Within r2SCAN, AuCuZn (I4mm) is found to have a Cu 3d contribution to N(EF) in states per eV per Cu atom of 0.082, an Au 5d contribution to N(EF) in states per eV per Au atom of 0.063 and a Zn 3d contribution to N(EF) in states per eV per Zn atom of 0.007.
Within r2SCAN, L12 Mn3Ir (Pm-3m) is found to have a 11 component of the elastic stiffness tensor in Voigt notation of 219 GPa, a 12 component of the elastic stiffness tensor in Voigt notation of 106 GPa and a 44 component of the elastic stiffness tensor in Voigt notation of 132 GPa.
Within r2SCAN, IrNb₁₄Rh (Cmmm) is found to have a plasma frequency of 5.62 eV, a r.m.s. Fermi speed of 5.04 ×10⁵ m/s, a ρ0λ product of 8.69 ×10⁻¹⁶ Ω m², a min. plasma freq. of 4.96 eV, a maximum plasma energy ħω_p of 6.46 eV and a product of resistivity and electron mean free path along the most favourable axis of 6.79 ×10⁻¹⁶ Ω m².
Cl₅FK₂Re (I4mm) was studied in r²SCAN+rVV10 shifted to the HSE06 gap, where its long-wavelength limit of the optical refractive index n∞ equals 1.79, its high-frequency relative permittivity equals 3.21, its index of refraction n for 589 nm light equals 1.84, its long-wavelength birefringence equals 0.078, its birefringence (λ = 589 nm) equals 0.095 and its Vd equals 21.
Within r²SCAN+U, K2NaUBr6 (P21/c) is found to have an absolute value of the spin moment μS at the U site (SOC included) of 2.68 Bohr magnetons and a total spin moment M_spin with spin–orbit coupling (SOC) of 2.90 μB per formula unit.
F₄MnSr (Cmcm) was studied in r²SCAN+U shifted to the HSE06 gap, where its long-wavelength limit of the optical refractive index n∞ equals 1.46, its high-frequency relative permittivity equals 2.14, its index of refraction n for 589 nm light equals 1.47, its long-wavelength birefringence equals 0.007, its birefringence (λ = 589 nm) equals 0.008 and its Vd equals 74.
CuErPbSe₃ (Pnma) was studied in r2SCAN, where its electron density-of-states effective mass equals 2.4 m₀, its NC (300 K) equals 9.1e+19 cm^-3, its energy offset of the second conduction band from the first equals 0.00 eV, its hole effective mass mp* equals 0.87 m₀, its density of states effective mass of holes equals 1.1 m₀ and its effective density of states in the valence band at 300 K equals 3e+19 cm^-3.
Within r2SCAN, FeCo2Pt6 (Fmmm) is found to have a 44 component of the elastic stiffness tensor in Voigt notation of 104 GPa, a 55 component of the elastic stiffness tensor in Voigt notation of 163 GPa and a 66 component of the elastic stiffness tensor in Voigt notation of 104 GPa.
FeOSeSr (Pnma) was studied in r²SCAN shifted to the HSE06 gap, where its refractive index na at 589 nm equals 2.27, its index of refraction along b at a wavelength of 589 nm equals 2.45 and its nc(589 nm) equals 2.22.
Within r2SCAN, Ga₅HfPd (P4/mmm) is found to have a Fermi-level density of states g(EF) in the presence of SOC of 0.31 per eV per atom.
Within r2SCAN, BaMgAg2Au4 (R-3m) (remark: elastically unstable) is found to have a 11 component of the elastic stiffness tensor in Voigt notation of 104 GPa, a 12 component of the elastic stiffness tensor in Voigt notation of 65.2 GPa, a 13 component of the elastic stiffness tensor in Voigt notation of 43.4 GPa, a 33 component of the elastic stiffness tensor in Voigt notation of 79.1 GPa, a 44 component of the elastic stiffness tensor in Voigt notation of 7.8 GPa and a 14 component of the elastic stiffness tensor in Voigt notation of -15.5 GPa.
Within r2SCAN, Ba₆Ge₂O (P2₁/c) is found to have a B0 of 22 GPa.
Cl₄LiRbZn (P2₁/m) was studied in r²SCAN+rVV10, where its n(Rb 4p) per atom summed over filled states equals 6.0, its Rb 4p-band center vs. VBM (occupied states) equals -8.92 eV, its n(Zn 3d) per atom summed over filled states equals 10, its Zn 3d-band center vs. VBM (occupied states) equals -5.12 eV, its n(Cl 3p) per atom summed over filled states equals 5.7 and its Cl 3p-band center vs. VBM (occupied states) equals -1.51 eV.
Within r2SCAN, GaPd₆W (P4/mmm) is found to have an optical dielectric constant (real part, 633 nm) of 8.6 and an ε2 at 633 nm of 36.
NaBrO₂·3H₂O (P1̄) was studied in r²SCAN+rVV10, where its enthalpy of formation equals -0.96 eV atom⁻¹.
Cs₂SSe (P2₁/c) was studied in r²SCAN+rVV10, where its electron density-of-states effective mass equals 4.2 m₀, its NC (300 K) equals 2.1e+20 cm^-3, its energy offset of the second conduction band from the first equals 0.00 eV, its hole effective mass mp* equals 4.6 m₀, its density of states effective mass of holes equals 4.0 m₀ and its effective density of states in the valence band at 300 K equals 2e+20 cm^-3.
Within r²SCAN shifted to the HSE06 gap, PbZr3O4F6 (Fm-3m) is found to have a long-wavelength limit of the optical refractive index n∞ of 1.96, a high-frequency relative permittivity of 3.84, an index of refraction n for 589 nm light of 1.99, a Vd of 41, a direct absorption edge (α = 1 μm⁻¹) of 5.00 eV and a calculated excess of the optical onset over the energy gap of 0.90 eV.
Within r2SCAN, InTi₃ (I4/mmm) is found to have a d ln μ/d ln V of the magnetic moment μ of 2.53 and an incompressibility K of 105 GPa.
Within r2SCAN, Cr2As3 (C2/m) is found to have a highest spin moment in any atom-centred sphere of 2.68 Bohr magnetons.
Within r2SCAN, RbPdH (Cmcm) is found to have a mean atoms-in-molecules (AIM) basin volume for Rb of 30.8 Å3, a mean atoms-in-molecules (AIM) basin volume for Pd of 32.5 Å3 and a mean atoms-in-molecules (AIM) basin volume for H of 9.0 Å3.
Ac₃CeO₈Rb₄ (R3̄m) was studied in r²SCAN+U, where its E_hull equals 7 meV atom⁻¹ and its volumetric mass density equals 6.43 g/cm³.
Within r2SCAN, CaMgZnF6 (P-31c) is found to have a 11 component of the elastic stiffness tensor in Voigt notation of 139 GPa, a 12 component of the elastic stiffness tensor in Voigt notation of 68.4 GPa, a 13 component of the elastic stiffness tensor in Voigt notation of 63.8 GPa, a 33 component of the elastic stiffness tensor in Voigt notation of 94.2 GPa, a 44 component of the elastic stiffness tensor in Voigt notation of 48.4 GPa and a 15 component of the elastic stiffness tensor in Voigt notation of 12.1 GPa.
Within r²SCAN+rVV10, CeLi₃Sc₂Te₆ (C2/m) is found to have a mean atoms-in-molecules (AIM) basin volume for Li of 4.2 Å3, a mean atoms-in-molecules (AIM) basin volume for Ce of 21.9 Å3, a mean atoms-in-molecules (AIM) basin volume for Sc of 12.0 Å3 and a mean atoms-in-molecules (AIM) basin volume for Te of 45.1 Å3.
Within r2SCAN, CaFeCuC (P4/nmm) is found to have a plasma frequency of 2.65 eV, a r.m.s. Fermi speed of 2.84 ×10⁵ m/s, a ρ0λ product of 21.7 ×10⁻¹⁶ Ω m², a min. plasma freq. of 1.37 eV, a maximum plasma energy ħω_p of 3.09 eV and a product of resistivity and electron mean free path along the most favourable axis of 16.1 ×10⁻¹⁶ Ω m².